First-principles data

compound, symmetry, case, method, remark, result, experimental value
Al4Te2SeS, -, "I substituting for S in a sheet, 1 in 4", SevenNet-0 (machine-learned potential), -, energy of substitution 0.32 eV, -
ZnSnI6, -, free-standing 2D crystal, PBEsol, -, electron affinity 5.22 eV, -
La2O3, "C2/m, #12", "nitrogen incorporated on the oxygen sublattice (4-fold site), biaxial ε∥ = -2.4% on (10-10), doping level 1/24", LDA, -, net spin magnetisation per cell 1 μ_B; maximum site-projected spin moment 0.561 μ_B, -
TaRe2, I4/mmm, "(110) surface, 11.1 Å film", PBEsol, -, D(E) averaged from about 0.2 eV below to about 0.2 eV above EF 0.890 states/eV per atom, -
GaAl4As5, Imm2, "neutral Ga interstitial, 30-atom cell, from the pure elements", PBE+D3, doubtful: it includes the strain energy of another functional's geometry, E_form 3.32 eV, -
(100) t-ZrO2 surface, -, 9.1 Å thin film, HSEsol, -, electron affinity 1.78 eV, ZrO2 (phase not stated): electron affinity = 2.4 eV
TaV4WC6, P-6, -, PET-OMat-S (machine-learned potential), -, transverse elastic wave velocity in the polycrystal 4.301 km/s; Debye temperature derived from elastic moduli 665.4 K, -
r-BN, "R3m, #160", "free-standing 2D crystal, number of layers: 3", PBEsol, doubtful, electron affinity 1.80 eV, "BN (cubic, F-43m): electron affinity = -0.3 eV"